First-principles data

Task: estimate the r2SCAN+U result for NaSr₃₉Cu₁₅ThO₆₄ (#1).
Answer: ρ 5.49 g/cm^3

Task: estimate the r2SCAN+rVV10 result for CaY₂HfSe₆ (#12).
Answer: ρ 5.16 g/cm^3, ΔE vs. competing phases 21 meV per atom and cohesive energy of the solid 5.39 eV per atom

Q: What does r²SCAN give for KNaBa4Ir2O12 (P-1)?
A: The ρ is 6.48 g/cm^3, the ΔE vs. competing phases is 18 meV per atom and the cohesive energy of the solid is 4.85 eV per atom.

Task: estimate the r²SCAN result for SrAl₂Te₄ (#97).
Answer: ρ 4.57 g/cm^3, ΔE vs. competing phases 13 meV per atom and cohesive energy of the solid 3.58 eV per atom

Q: What does r²SCAN give for ZnBe₄PoTe₄ (#160)?
A: The ρ is 5.60 g/cm^3, the ΔE vs. competing phases is 36 meV per atom and the cohesive energy of the solid is 3.19 eV per atom.

Q: What does r²SCAN give for Sc₂HfTi₂C₄ (#12)?
A: The ρ is 5.84 g/cm^3, the cohesive energy of the solid is 6.86 eV per atom and the electronic density of states at the Fermi level N(E_F) is 0.317 per eV per atom.

Q: What does r²SCAN give for SrPtHg₃Te (#63)?
A: The ρ is 10.21 g/cm^3, the ΔE vs. competing phases is 128 meV per atom, the cohesive energy of the solid is 2.51 eV per atom and the electronic density of states at the Fermi level N(E_F) is 0.22 per eV per atom.

Q: What does r2SCAN+rVV10 give for silicon dichloride (#63)?
A: The ρ is 1.91 g/cm^3, the ΔE vs. competing phases is 86 meV per atom and the cohesive energy of the solid is 3.64 eV per atom.

Q: What does r²SCAN give for NaLaSe2 (C2/m)?
A: The ρ is 4.67 g/cm^3, the ΔE vs. competing phases is 38 meV per atom and the cohesive energy of the solid is 4.50 eV per atom.

Q: What does r²SCAN give for Ba₃Cr₂S₆ (#167)?
A: The ρ is 4.48 g/cm^3 and the cohesive energy of the solid is 4.60 eV per atom.

Experimentally, K2PdP2 (Cmcm) has a density of 3.142 g/cm³ (K2PdAs2 type, X-ray).
Task: estimate the r2SCAN+rVV10 result for K2PdP2 (Cmcm).
Answer: ρ 3.19 g/cm^3, ΔE vs. competing phases -64 meV per atom and cohesive energy of the solid 3.31 eV per atom

Task: estimate the r2SCAN+rVV10 result for CsSc₂₀S₂₂ (#25).
Answer: ρ 3.45 g/cm^3, ΔE vs. competing phases 55 meV per atom, cohesive energy of the solid 5.67 eV per atom and electronic density of states at the Fermi level N(E_F) 0.40 per eV per atom

Q: What does r²SCAN give for GaAlO3 (R-3)?
A: The ρ is 5.30 g/cm^3, the ΔE vs. competing phases is 13 meV per atom and the cohesive energy of the solid is 5.68 eV per atom.

Task: estimate the r²SCAN result for HfNb₄O₈ (#194).
Answer: ρ 7.16 g/cm^3, ΔE vs. competing phases 58 meV per atom and cohesive energy of the solid 7.03 eV per atom

Task: estimate the r²SCAN result for Pb₃HfO₈ (#13).
Answer: ρ 9.64 g/cm^3, ΔE vs. competing phases 14 meV per atom and cohesive energy of the solid 4.79 eV per atom

Task: estimate the r2SCAN+rVV10 result for Li₂ZnSiSe₄ (#31).
Answer: ρ 3.94 g/cm^3, ΔE vs. competing phases 11 meV per atom and cohesive energy of the solid 3.53 eV per atom